According to r²SCAN, Te on As's site next to a vacancy of As in zinc-blende GaAs (space group F-43m) (charge +2, atom: Te with 4 Ga at 2.66 to 2.94 Å, part of the defect) has a QTAIM atomic charge of Te in the ground state of -0.47 e.

At the r²SCAN level, the point defect As$_{\mathrm{Te}}$ in cadmium telluride (charge -1, atom: Te with 4 Cd at 2.82 to 2.89 Å, 4.6 Å from the defect) shows a QTAIM atomic charge of Te in the ground state of -0.60 e and a defect-induced change in the Bader charge on tellurium of 0.00 e.